Q: What does TM give for PtPdSi2 [P4/mmm]?
A: The D(E) averaged from about 0.2 eV below to about 0.2 eV above EF is 0.345 states/eV per atom, the Fermi-surface average of vF is 8.801 10⁵ m/s and the relative energy vs. the Fm-3m polymorph is 23.69 meV per atom.

Q: What does r2SCAN+SOC give for Zn6SnSiNF [F-43m] (remark: doubtful)?
A: The D(E) averaged from about 0.2 eV below to about 0.2 eV above EF is 0.251 states/eV per atom.

Q: What does SCAN give for Sr2Pt4AgSb3 [P-4m2] (-1.5% uniaxial strain along [001]) (remark: doubtful)?
A: The D(E) averaged from about 0.2 eV below to about 0.2 eV above EF is 0.351 states/eV per atom.

Task: estimate the r²SCAN result for HfMo3N4 [C2/m] (-3% uniaxial strain along [001]).
Answer: D(E) averaged from about 0.2 eV below to about 0.2 eV above EF 0.328 states/eV per atom, elastic strain energy 13.70 meV per atom and σ (uniaxial, tension positive) -13.95 GPa

Task: estimate the LDA result for SnPtS3Te [P3m1].
Answer: D(E) averaged from about 0.2 eV below to about 0.2 eV above EF 0.358 states/eV per atom

Q: What does r²SCAN give for CrFe3Te4 [P-43m]?
A: The D(E) averaged from about 0.2 eV below to about 0.2 eV above EF is 0.991 states/eV per atom, the spin polarization around the Fermi energy is -15.71 % and the largest atomic spin magnetic moment is 2.933 μB.

Task: estimate the HSE12s result for Sc3CoGa3Ge2 [P-62m] (+0.75% uniaxial strain along [1-100]).
Answer: D(E) averaged from about 0.2 eV below to about 0.2 eV above EF 0.207 states/eV per atom, elastic strain energy 0.473 meV per atom and σ (uniaxial, tension positive) 1.224 GPa

Q: What does TM give for CrSb2Se6 [R3]?
A: The D(E) averaged from about 0.2 eV below to about 0.2 eV above EF is 0.333 states/eV per atom, the spin polarization around the Fermi energy is -3.74 % and the largest atomic spin magnetic moment is 2.702 μB.